Calculated properties

Formula & Case & Theory & Remark & Result \\
\hline
elementary step NH$_3$(ads) + F(ads) → NH$_2$(ads) + HF(ads) on Si-terminated ZrSi$_2$(021) with axes c < a < b & - & harmonic transition-state theory on RPBE//rev-vdW-DF2 & - & log10 of the forward rate constant in site⁻¹ s⁻¹ at 200 °C and unit coverages 1.9; log10 of the forward rate constant in site⁻¹ s⁻¹ at 300 °C and unit coverages 3.8; log10 of the forward rate constant in site⁻¹ s⁻¹ at 400 °C and unit coverages 5.1; log10 k$_b$ (s⁻¹ per site, unit coverages) at 300 °C 7.7 \\
adsorbate-free Cu (111) facet & surface Cu atom (bonded to 9 Cu, and to C of the adsorbate; level with the adsorbate-free surface's top heavy atom; one of 3 alike) beside intact adsorbed C2H5, adsorbed at a surface density of 1.14 × 10¹⁴ per cm² & r2SCAN+rVV10 & - & shortest Cu–Cu bond length 2.47 angstrom; upper end of the Cu–Cu bond-length range 2.56 angstrom; copper–carbon bond distance to the adsorbate 2.26 angstrom \\
atomic H adsorbed on Al-terminated RuAl(100) precovered with 1.9 chd per nm² & 1.61 nm² cell, chd: 1,3-cyclohexadiene & r2SCAN+rVV10//rev-vdW-DF2 & the same calculation in rev-vdW-DF2 missed its lab check on clean surfaces; the program warned about an electronic state & formation energy relative to H$_2$(g) -0.39 eV \\
additional O atom in a-Pd$_{80}$Si$_{20}$ & in one cell, at the highest saddle of the easiest endless path, with nearby atoms Si 1.73, Si 1.96, Pd 2.24, Pd 2.26, Pd 2.32 Å away & DFT (r2SCAN) & a learned potential made the glass; no mode is imaginary here, as the unstable one also moves the host & lowest of the three local vibrational mode (LVM) frequencies of O in the frozen host 203 cm-1; partial-Hessian vibrational frequency (only the O atom displaced, middle of three modes) 271 cm-1; ω$_{max}$ of the three O vibrational modes in the frozen-host approximation 469 cm-1 \\